tetragonal LaIrAl₃(100) (I4mm), 10.7 Å thick film by r2SCAN+D3(BJ) => vacuum work function 3.87 eV
hexagonal Mg₃La₃IrPd₂(101̄0) (P6̄2m), 13.0 Å thick film by PBEsol => vacuum work function 2.87 eV
tetragonal Ti₄CoGe₃(101) (I4/mcm), 11.0 Å thick film by HISS => vacuum work function 3.97 eV
WPt₃Ni, film, in (010) orientation,, slab thickness of about 14 Å, indexed in the ordered cell, Pt atoms nearest the surface replaced with Pd by PBEsol => vacuum work function 4.85 eV
tetragonal Ti₂Rh(001) (I4/mmm), 14.5 Å thick film by HSE06 => vacuum work function 4.40 eV
Ba2CuZn (P63/mmc), (10-11) surface, 11.2 Å film by HSE06 => vacuum work function 2.24 eV
MgSc3Fe2 (P4/mmm), (110) surface, 11.0 Å film by HSE12s (remark: doubtful) => vacuum work function 3.39 eV
orthorhombic Pd₃Te₂(010) (Ibam), 10.9 Å thick film by HSE12 => vacuum work function 4.85 eV
tetragonal LaRuFeP₂(100) (I4̄m2), 3.9 Å thick film by PBEsol => vacuum work function 4.47 eV
Ti5Se4 (I4/m), (001) surface, 5.1 Å film by LDA => vacuum work function 3.71 eV
MgHf4N5, (001) film, about 9 Å thick ({100} on the underlying cubic axes) by rev-vdW-DF2 => vacuum work function 2.11 eV
Ti2NbAl3 (P-3m1), (11-20) surface, 4.5 Å film by LDA => vacuum work function 3.98 eV
Ag₃Al₇, film, in (110) orientation,, around 12 Å thick, {551} surface in the parent cubic setting by TM => vacuum work function 4.10 eV
rhombohedral Sb₄Te₃(112̄0) (R3̄m), 6.5 Å thick film by r2SCAN => vacuum work function 4.75 eV
rhombohedral Ni₂CuAl₂(112̄0) (R3m), 8.0 Å thick film by PBEsol => vacuum work function 4.41 eV
cubic PdHg(001) (P2₁3), 10.4 Å thick film by v2-sregTM => vacuum work function 4.62 eV
platinum monoboride, film, in (112̄0) orientation,, ~9 Å thick, outermost Pt replaced by Pd by r2SCAN => vacuum work function 4.69 eV
Mg4PtSi2 (R-3m), (11-20) surface, 4.4 Å film by optB88-vdW => vacuum work function 3.40 eV
orthorhombic Ba₂PtSi(010) (Amm2), 7.5 Å thick film by PBEsol => vacuum work function 3.01 eV
BaMgGa3, (100) film, about 14 Å thick, with In for the outermost Ga by HISS => vacuum work function 3.77 eV
rhombohedral Sc₄PtCu₂Al(112̄0) (R3̄m), 11.5 Å thick film by PBEsol => vacuum work function 3.70 eV
L12 MnPd₃(111), 11.1 Å thick film by PBEsol => vacuum work function 4.92 eV
tetragonal Hf₂Ir(001) (I4/mmm), 20.8 Å thick film by LDA => vacuum work function 4.34 eV
monoclinic Pd₃Au₈(001) (C2/m), 9.9 Å thick film by PBEsol => vacuum work function 5.25 eV